Crystal & Symmetry & Functional & Directionally averaged hole effective mass (harmonic mean) [m0] & ΔH_mix relative to Mg2Zn4SSe5 (P3m1) and Mg2Cd4SSe5 (P3m1) [meV per atom] \\
\hline
Mg2Zn3CdSSe5 & P3m1 & PBE & 0.443 & 13.25 \\